At the r2SCAN + Landauer transport level, Mn solute at the fcc Cu Σ3 (111)[1-10] STGB (coherent twin) (sitting substitutionally on Cu positions, solute excess counted as 6.02 solute atoms per nm²) (remark: this method missed its lab check on pure metals' clean boundaries; the solute hardly binds there; the solute's site lies off the boundary plane; what a magnetic solute adds depends strongly on the functional; may not be converged) shows a specific resistance for spin-up electrons of 0.0973 fΩ m² and a spin-down resistance-area product of 0.791 fΩ m².
At the transition-state theory on RPBE//r2SCAN+rVV10 level, the reaction (O)2Hf(NMe2)2* + H2O → (O)2Hf(NMe2)(OH)* + HNMe2 (co-reactant's ligand exchange; following O-H* + Hf(NMe2)4 → O-Hf(NMe2)3* + HNMe2 and then O-H* + O-Hf(NMe2)3* → (O)2Hf(NMe2)2* + HNMe2; the grafted Hf is bonded to four O of the surface) on m-HfO2(-111) surface with mixed hydroxylation, 2.3 bridging and 2.3 terminal OH per nm² (lateral cell area of 1.31 nm²) (remark: r2SCAN+rVV10 missed its lab check on barriers; the barrier may be largely the molecule's release from another site; the products lie above the transition state) shows a log10 k_ads→TS (k in s⁻¹) at 100 °C of 7.4, a log10 k_ads→TS (k in s⁻¹) at 200 °C of 8.5, a log10 k_ads→TS (k in s⁻¹) at 300 °C of 9.3 and a log10 k_ads→TS (k in s⁻¹) at 400 °C of 9.8.
According to RPBE//rev-vdW-DF2, the reaction (CH3)3CNH2* → CH3C(CH2)(CH3)NH2* + H* on Ru(0001) precovered with 1.9 (EtCp) per nm² (1.59 nm² cell) (remark: the clean surface's cell may differ in width) has a TS energy shift, covered minus clean surface, gas-referenced of 0.54 eV.
According to r2SCAN+rVV10, one NH3 molecule in a-SiCN:H with 39 at.% H (modeled as Si36N22C28H54) (remark: not checked against measurements; the glass is a bond-switching model) has a median lowest-site insertion energy E_ins (5 cells, free-gas reference, negative = bound) of -0.58 eV and an E_sol + ΔZPE (lowest-energy site, free-gas reference, negative if bound, median of 5 cells) of -0.49 eV.
According to ωB97M-V/C-PCM//B3LYP-D4, the aqueous cleavage of the Si-Cl bond of Si(OSiH3)3-Cl (a cluster model of SiO2 with leftover Cl) by HF (3 further explicit waters, etchant at 1 mol/L, direct path with no adduct) (remark: this method missed its lab check) has a reactant-complex free energy at 25 °C, referenced to the free reactants of 42.4 kJ mol⁻¹, a Gibbs free energy of the transition state (Si–F formation, Si–Cl cleavage and H transfer) relative to the separated reactants at 25 °C of 63.0 kJ mol⁻¹ and a relative Gibbs energy of the post-reaction complex (25 °C, separated reactants as zero) of -15.1 kJ mol⁻¹.
According to transition-state theory with Eckart tunneling on ωB97M-V//ωB97X-D3(BJ), the gas-phase reaction WCl5 + SiH(OSiH3)3 → WHCl4 + SiCl(OSiH3)3 (second reactant: a molecular model of a hydride; surface modeled: silica) (remark: not checked against measurements; strong spin-orbit coupling is left out) has a base-10 logarithm of the limiting high-pressure rate constant k∞ in cm³ molecule⁻¹ s⁻¹ at 100 °C of -21.7, a base-10 logarithm of the limiting high-pressure rate constant k∞ in cm³ molecule⁻¹ s⁻¹ at 200 °C of -20.5, a base-10 logarithm of the limiting high-pressure rate constant k∞ in cm³ molecule⁻¹ s⁻¹ at 300 °C of -19.6 and a base-10 logarithm of the limiting high-pressure rate constant k∞ in cm³ molecule⁻¹ s⁻¹ at 400 °C of -19.0.
According to DFT (PBEsol), C_{O}–Va_{O} in alpha-BeO (in the lowest-energy configuration along its migration path) (remark: a rival form or path lies close; not checked against measurements) has a relaxation volume of the defect with charge 0 of 9.3 Å³.
At the r2SCAN with HSE06 band edges level, Sb on Pb's site in Pb2ZrTiO6 [R3m] (on the 3a site with 9 O neighbours at a mean 2.77 Å) (remark: a further charge may be stable; this method missed its lab check) shows a highest stable charge state of 3 e and a lowest stable charge state of 1 e.
According to TASK, a Si dangling bond (backed by three Si, a model of the Pb1 centre) near the interface of nitrogen-incorporated SiO2 on Si(001) (z = 0.6 Å into Si, with z = 0 at interface 2) (remark: one site in one model; the same calculation in HSE06 failed its lab check) has an effective correlation energy U (negative for negative-U behavior), charge state 0 of 1.12 eV.
According to HISS, the point defect Co_{Hf} in HfZrO4 [Pc] (spin state with total moment 3 μB for defect charge -2 and 2 μB for defect charge -3) has a total mass-weighted distortion ΔQ (-2/-3) of 3.75 amu^½ Å and a ΔR_max between charge states -2 and -3 of 0.39 Å.
At the RPBE//r2SCAN+rVV10 level, the reaction I(g) → I(surface) on initially bare Pt(111), after adsorbing 11.2 I per nm² (0.80 nm² cell) (remark: r2SCAN+rVV10 missed its lab check; a rebuilt layer, which a real surface needn't reach; r2SCAN+rVV10's magnetism here may be an artefact) shows an average reaction energy from zero to this coverage of -1.40 eV.
According to HSE06 hybrid DFT, Cu substituting for In, with extra H, close to the interface of amorphous Al2O3 with bixbyite-type In2O3(001) (distance to interface 1: 3.7 Å, bixbyite In2O3 side) (remark: one site in one model; not checked against measurements) has a binding energy (positive if bound) relative to interstitial H 7.3 Å into the bixbyite In2O3 (Fermi level at the VBM of bixbyite In2O3) of 0.57 eV, a binding energy (positive if bound) relative to interstitial H 7.3 Å into the bixbyite In2O3 (Fermi level at mid-gap of bixbyite In2O3) of 0.88 eV and a binding energy (positive if bound) relative to interstitial H 7.3 Å into the bixbyite In2O3 (Fermi level at the CBM of bixbyite In2O3) of 0.98 eV.
At the DFT (PBEsol) level, the band of the Hf-Cl stretch of Cl bonded to Hf (2 modes per cell) at the reacting site after the step HfCl4 → HfCl3* + Cl* on bare p(2x2) Ge(100) slab with buckled Ge–Ge dimers (A_cell = 1.3 nm²) (remark: not checked against measurements; the product may have lower forms; rough, from few k-points) shows an infrared intensity per cell, sum of the two in-plane polarizations of 210 km/mol.
According to r2SCAN+rVV10, Hf(OiPr)4 adsorbed on α-cristobalite SiO2(101) with 4.9 single silanols per nm² (0.61 intact molecules per nm²) (remark: at best metastable, as a reacted form is lower in r2SCAN+rVV10) has a sum of the net atomic Bader charges over the adsorbate of 0.06 e and an adsorption-induced change in vacuum level, ΔE_vac of -0.28 eV.
At the DFT (PBEsol) level, Mg and Si co-doped wurtzite AlN (8.33% and 8.33% of cation sites, respectively) (single-domain (0001) epitaxial film, +3% biaxial strain, alloy modeled by one Al40Mg4Si4N48 SQS) (remark: not checked against measurements) shows a C11 of 312 GPa, a C12 of 93 GPa, a C13 of 104 GPa, a C33 of 246 GPa and a C44 of 117 GPa.
According to r2SCAN on r2SCAN+rVV10 geometries, a surface Rh atom (bonded to 9 Rh, and to Xe of the adsorbate; level with the adsorbate-free surface's top heavy atom) beside reacted XeF2 (split into Xe (on Rh) and 2 × F (on Rh)) on pristine Rh(111) (at a coverage of 1.01/nm²) (remark: other products may be lower) has a ground-state q_Bader(Rh) of -0.01 e and a QTAIM charge of Rh in the presence of the core hole, including the hole's charge of -0.12 e.